Compound & Symmetry & Method & Largest eigenvalue of κ$_{lat}$ (r2SCAN, phonon BTE, T = 300 K) [W m⁻¹ K⁻¹] \\
\hline
InSe$_{2}$ & #14 & r²SCAN+rVV10 & 3.06 \\